First-principles data

1. Mo2CuO7 (P2/c, #13): HSE06 largest magnitude of the magnetisation integrated over one Cu-centred atomic sphere 0.79 μB
2. MnPt4 (C2/m): r²SCAN Fermi-level DOS projected onto Mn 3d orbitals (per eV per Mn atom) 0.22, Fermi-level DOS projected onto Pt 5d orbitals (per eV per Pt atom) 0.87
3. PtTl2Te3O12 (R-3m, #166): r²SCAN splitting of the top two valence bands 0.00 eV
4. Mg2Pd3P (R-3m): r²SCAN Fermi-level DOS projected onto Pd 4d orbitals (per eV per Pd atom) 0.32, Fermi-level DOS projected onto P 3p orbitals (per eV per P atom) 0.49
5. PuAgTlS3 (Cmcm, #63): r²SCAN mh* along b 1.4 m_0, m*h,∥c 1.6 m_0, mh* (∥ a) 2.1 m_0
6. AmUO4 (R-3m, #166): r²SCAN+U shortest U–O distance 2.14 Å, shortest Am–O distance 2.41 Å
7. Mn23B6 (Fm-3m, #225): r²SCAN B-site Vzz -0.46 ×10²¹ V/m², (Vxx − Vyy)/Vzz at the B site 0.77, magnitude of the B quadrupole coupling constant 0.447 MHz, B NQR frequency ν_NQR (highest line) 0.244 MHz
8. Co3La2Ge5 (Ibam, #72): r²SCAN mean atomic volume 17.5 Å³ per atom
9. Ni3NbMg2Sb3 (Cc, #9): r²SCAN shortest Nb–Ni distance 2.48 Å, shortest Ni–Sb distance 2.57 Å, shortest Mg–Ni distance 2.62 Å
10. Sr2Zn15Al2 (R-3m): r²SCAN Fermi-level DOS projected onto Sr 4d orbitals (per eV per Sr atom) 0.47, Fermi-level DOS projected onto Zn 3d orbitals (per eV per Zn atom) 0.005, Fermi-level DOS projected onto Al 3p orbitals (per eV per Al atom) 0.20
11. Rh2SrGe2 (I4/mmm, #139): r²SCAN avg. Im ε_inter for λ from 800 to 2500 nm 19
12. Co3MnAs4 (P2/m, #10): r²SCAN Drude plasma frequency 4.40 eV, rms electron group velocity at EF 5.25 ×10⁵ m/s, ρ0λ product 14.3 ×10⁻¹⁶ Ω m², minimum plasma frequency 4.00 eV, max. plasma freq. 4.95 eV, figure of merit ρλ along the optimal transport axis 11.0 ×10⁻¹⁶ Ω m²
13. SnCoFe2 (F-43m, #216): r²SCAN magnitude of the Co spin magnetic moment with spin-orbit coupling 1.45 μB, total spin magnetization with SOC 6.41 μB per formula unit
14. In4AgLa5 (P4/mmm, #123): r²SCAN (remark: metallic, and in good metals electrons carry most of the heat) Pugh ratio (K/G) 2.29, longitudinal acoustic velocity 3.40 km s⁻¹, transverse wave speed cT 1.79 km s⁻¹, average sound velocity 2.00 km s⁻¹, Debye temperature (ΘD) 191 K, theoretical minimum κL 0.40 W/m-K
15. NpBr3·6H2O (P2/c, #13): r²SCAN+rVV10 average Bader volume of Np 19.0 Å3, average Bader volume of O 17.7 Å3, average Bader volume of H 2.2 Å3, average Bader volume of Br 40.3 Å3
16. Ga2Cu2MgCa (P-3m1, #164): r²SCAN (remark: metallic, and in good metals electrons carry most of the heat) Pugh ratio (K/G) 1.59, longitudinal acoustic velocity 4.96 km s⁻¹, transverse wave speed cT 2.90 km s⁻¹, average sound velocity 3.22 km s⁻¹, Debye temperature (ΘD) 365 K, theoretical minimum κL 0.87 W/m-K